* gaseous PH2(OH), name: hydroxyphosphine: ωB97X-D3(BJ) Hirshfeld charge on P 0.12 e, Hirshfeld atomic charge of each terminal H bound to the P centre -0.01 e, Hirshfeld partial charge of the OH fragment -0.10 e
* amorphous oxide with a metal composition of In:Ga:Zn = 3:2:1, In atom (with a share of the trapped electrons; neighbours O at 2.10, 2.27, 2.30, 2.39 and 2.47 Å; nearest metal In at 2.89 Å; 2.82 Å from the defect) at interstitial H (charge -1; as a hydroxyl; nearest metals Ga at 2.3 Å, Zn at 2.5 Å, Ga at 2.6 Å, In at 2.8 Å and In at 2.8 Å): HSE06 on r2SCAN geometries (remark: such values missed their lab check, which had only other elements; a learned potential made the glass; metals trap two of the electrons, and in HSE06 such forms are almost never as stable as charge +1; includes a lasting rearrangement of the glass) quadrupole coupling constant C_Q of ¹¹⁵In -275 MHz, electric field gradient asymmetry parameter 0.11
* gas-phase reaction [BeI2]2 → 2 BeI2: a collision-limit estimate on CCSD(T)//PBE0-D3(BJ) (remark: not checked against measurements) upper-limit estimate of log10(k∞ / s⁻¹) at T = 200 °C 7.3, upper-limit estimate of log10(k∞ / s⁻¹) at T = 300 °C 9.1, upper-limit estimate of log10(k∞ / s⁻¹) at T = 400 °C 10.4
* an isolated pair of neutral K and Ba atoms, lowest electronic state found, spin-unrestricted: scalar-relativistic CCSD(T) (remark: unlike r2SCAN's) net number of unpaired electrons at 1.4 Å 1
* the reaction Ru(MeCp)2(g) + 24 N2O(g) → Ru(s) + 12 CO2(g) + 7 H2(g) + 24 N2(g): r2SCAN+rVV10//rev-vdW-DF2 (remark: this method missed its lab check, putting depositions too far uphill) reaction energy from total electronic energies -56.08 eV, free energy change of the reaction at 200 °C, 1 bar of each gas -70.42 eV, free energy change of the reaction at 300 °C, 1 bar of each gas -72.94 eV, free energy change of the reaction at 400 °C, 1 bar of each gas -75.51 eV
* gaseous TiO(OH), name: hydroxooxotitanium: ωB97M-V//ωB97X-D3(BJ) (remark: not checked against measurements; a ground state's spin is unsure) adiabatic electron affinity EA_ad 1.04 eV
* α-cristobalite SiO2(101) with 4.9 single silanols per nm², reaction O-Co(C5H5)* + H2O → O-Co(OH)* + CpH (co-reactant's ligand exchange; following O-H* + CoCp2 → O-Co(C5H5)* + CpH; the grafted Co is bonded to one O and one OH of the surface), 1.63 nm² cell: HSE06-D3(BJ)//r2SCAN+rVV10 (remark: not checked against measurements; its electronic state is in doubt; the reference surface isn't in its lowest form; the reference surface relaxed to a lower form) adsorption energy of the reactant before it reacts (negative values mean binding) -0.50 eV
* gaseous CF3CH2CH3, name: 1,1,1-trifluoropropane: r2SCAN-D4//ωB97X-D3(BJ) adiabatic ionization energy (AIE) 11.13 eV
* TiN(100) (clean surface), reaction [C3H7O]* + Ru(EtCp)2 → EtCp* + [C3H7O]Ru(EtCp) (Ru(EtCp)2 = bis(ethylcyclopentadienyl)ruthenium) at a full inhibitor layer of isopropanol (bound by iPrOH → C3H7O* + ½ H2; 5.0 per nm²), 1.78 nm² cell, gas at 10 Pa: transition-state theory on r2SCAN+rVV10 (remark: not checked against measurements; from a constrained structure, not a true saddle; its electronic state is in doubt; with estimated vibrations) Arrhenius activation energy of the reaction from the adsorbed state at 250 °C 8.73 eV, base-10 logarithm of the Arrhenius A factor for reaction from the adsorbed precursor state in s⁻¹ at 250 °C 13.5, log10[k(250 °C)/s⁻¹] for the adsorbed precursor state reacting -70.6
* polar orthorhombic (Pca21) HfO2 with Zr on 25% of the cation sites, with the dopants filling adjacent cation planes in turn, normal to the polar phase's c axis, stress-free, Hf24Zr8O64 cell, uniform polarization reversal through the tetragonal structure: r2SCAN+rVV10 volume per cation site (TS) 33.31 Å^3, theoretical band gap Eg (at the transition state) 5.03 eV
* H–O bond cleavage in adsorbed OH on Rh(111), leaving H* and O*: rev-vdW-DF2 length of the breaking O-H bond in the transition state 1.36 Å, modulus of the imaginary harmonic frequency of the transition structure on a rigid slab 1332 1/cm, total net Bader charge of the adsorbed species in the TS geometry -0.57 e, zero-point energy correction to the forward activation energy -0.19 eV
* one N atom replacing one O atom in amorphous In-Zn oxide (In:Zn atomic ratio 1:1), at an O site originally bonded to Zn at 1.86 Å, Zn at 1.88 Å, In at 2.07 Å: HISS (remark: a learned potential made the glass; not checked against measurements, and a related check on crystals missed; a single hole may be bound too weakly; one site in one model) (1+/0) level's depth below the conduction band minimum 1.48 eV, (0/1−) level's depth below the conduction band minimum 0.36 eV, (1+/0) level relative to the valence band maximum 1.28 eV, (0/1−) level relative to the valence band maximum 2.40 eV
* gas-phase dissociation Ru(allyl)⁻ → Ru + allyl⁻: ωB97M-V//ωB97X-D3(BJ) (remark: not checked against measurements; a ground state's spin is unsure; spin-contaminated; lacks the spin-orbit correction; an atom's spin-orbit lowering may be too small) E_diss at 0 K 2.60 eV
* SiI2OC(CH3)(CHC(CH3)(O)) adsorbed on Ni/Si-terminated NiSi(111): r2SCAN+rVV10//rev-vdW-DF2 (remark: the same calculation in rev-vdW-DF2 missed its lab check; some starts fell apart, so it may be short-lived) ΔEf (references: CH4(g), H2O(g), SiH4(g), HI(g), H2(g)) 0.80 eV
* amorphous HfO2 with 6.7 OH/nm², H2O adsorbed on a full inhibitor layer of methanesulfonic acid (bound by MeSO3H + OH* → CH3SO3* + H2O; 4.2 per nm²), 1.19 nm² cell: r2SCAN+rVV10 (remark: one patch of a glass that a learned potential made) μ_cell(after adsorption) − μ_cell(before adsorption), positive for the positive end outward 0.00 e Å, ΔE_ZPE of adsorption 0.11 eV, entropy of adsorption in the harmonic approximation at 250 °C and 1 bar -154 J/(mol K)
* wurtzite GaN with Mg on 16.7% of the cation sites and Zr on 16.7% of the cation sites, (0001) film at -2% biaxial strain, one quasi-random Ga32Mg8Zr8N48 cell, single domain: LDA (remark: the same calculation in r2SCAN+rVV10 missed its lab check) out-of-plane d33,f of a substrate-clamped film 4.78 pm/V